| Crystal | Symmetry | Case | Theory | Remark | Surface energy [J/m2] |
|---|---|---|---|---|---|
| double perovskite Ba2ScSbO6 | - | (110) facet | r2SCAN meta-GGA | - | 1.46 |
| Ba2LaTaO6 | C2/m, monoclinic | (111) facet | r2SCAN meta-GGA | - | 0.91 |
| Y2ZrN3 | P-3m1, trigonal | (10-13) facet | DFT (PBEsol) | - | 1.67 |
| Ag2MgSiTe4 | I-4, tetragonal | (121) facet | r2SCAN meta-GGA | may be polar | 0.36 |